DFT results

Crystal  Symmetry  System  Functional  Remark  Result
CH3CH2C* dissociation to CH3CHC* + H* over the Ru/Si-terminated CsCl-type RuSi(110) slab  -  -  harmonic transition-state theory on optB88-vdW//rev-vdW-DF2  the same calculation in rev-vdW-DF2 missed its lab check on barriers  base-10 logarithm of the forward reaction rate constant in s⁻¹ at 200 °C 9.0; base-10 logarithm of the forward reaction rate constant in s⁻¹ at 300 °C 9.7; base-10 logarithm of the forward reaction rate constant in s⁻¹ at 400 °C 10.1; log10 k_b (s⁻¹ per site, unit coverages) at 300 °C 9.1
initially bare amorphous Al2O3, after replacing 5.4 O per nm² by 2 Cl each  -  1.11 nm² cell  HSE06//r²SCAN+rVV10  a rebuilt layer, which a real surface needn't reach; one patch of a glass that a learned potential made  vacuum-level shift ΔE_vac from the unmodified surface, with the slab-interior potential as reference 1.28 eV
orthorhombic TiSi2  Fddd  Ti-on-Si antisite defect, a shortest, b intermediate, c longest  RPBE + dilute-defect thermodynamics with r²SCAN vibrations  not checked against measurements  log₁₀ of the thermal-equilibrium defect concentration per lattice site at 400 °C at exact stoichiometry -15.9; log₁₀ of the thermal-equilibrium defect concentration per lattice site at 400 °C for an 0.2 at.% Si excess -31.0; log₁₀ of the thermal-equilibrium defect concentration per lattice site at 400 °C for an 0.2 at.% Ti excess -2.7
reaction Mo(CO)2(PF3)(g) + e⁻ → Mo(CO)2⁺(g) + PF3⁻(g) + e⁻  -  -  B2GP-PLYP-D3(BJ)//ωB97X-D3(BJ)  not checked against measurements  0 K thermochemical limit for the reaction 10.15 eV
gas-phase dissociative electron attachment e⁻ + MoMe(CO)3 → Mo(CO)3 + CH3⁻  -  -  ωB97M-V//ωB97X-D3(BJ)  not checked against measurements  0 K thermochemical limit for the reaction 1.71 eV
slab model of the monoclinic Hf0.5Zr0.5O2 (111) surface (P21/c, free-standing, 8 cation layers)  -  hafnium and zirconium occupying alternate planes, 4 H2O added to each face of the 49 Å² cell  r²SCAN+rVV10  not checked against measurements; sensitive to the arrangement of H  average bond length of 3-fold coordinated O at the surface with the higher vacuum level 2.11 Å; Bader charge averaged over O atoms bound to 3 cations on the face of higher vacuum level -1.31 e; average bond length of 4-fold coordinated O at the surface with the higher vacuum level 2.18 Å; Bader charge averaged over O atoms bound to 4 cations on the face of higher vacuum level -1.35 e; average cation–OH bond length for OH coordinated to 1 cation on the higher-vacuum-level face 2.11 Å; mean QTAIM charge of OH bonded to 1 cation at the surface with the higher vacuum energy level -0.69 e
free-standing (001) slab of polar orthorhombic (Pca21) HfO2 with 6 cation layers  -  polar axis [001], 2 H2O added to each side of the 26 Å² surface cell, positive and negative refer to the as-cut polarization  r²SCAN+rVV10  not checked against measurements; the film left that phase as it relaxed, and what it became depends on the search  cation layer 1–2 spacing (numbering from the +P face) 2.313 Å; cation layer 2–3 spacing (numbering from the +P face) 2.820 Å; cation layer 3–4 spacing (numbering from the +P face) 2.298 Å; cation layer 4–5 spacing (numbering from the +P face) 2.820 Å; cation layer 5–6 spacing (numbering from the +P face) 2.314 Å
clean TiN(100) versus amorphous SiO2 with a surface OH density of 4.1 per nm²  -  initial uptake of RuO4 after the inhibitor isopropanol (100 Pa; a layer with a one-molecule gap in each cell wherever it stays), precursor partial pressure 10 Pa  transition-state theory on r²SCAN+rVV10 (no better than guessing on published processes)  this method missed its lab check on sticking probabilities; first steps on ideal surfaces, not a film's selectivity; one patch of a glass that a learned potential made; the limits are for a further step that takes 1 s or no time; the slab has a lower form; this approach missed its lab check on selectivity; uptake on SiO2 is rough; uptake on TiN(100) is rough  lower end of the estimated range of log10 of the TiN(100) versus SiO2 uptake-rate ratio at 150 °C 11.3; lower end of the estimated range of log10 of the TiN(100) versus SiO2 uptake-rate ratio at 250 °C 10.0; lower end of the estimated range of log10 of the TiN(100) versus SiO2 uptake-rate ratio at 350 °C 9.1; upper limit of log10 of the uptake rate on TiN(100) over that on SiO2 at 150 °C 23.4; upper limit of log10 of the uptake rate on TiN(100) over that on SiO2 at 250 °C 22.0; upper limit of log10 of the uptake rate on TiN(100) over that on SiO2 at 350 °C 21.1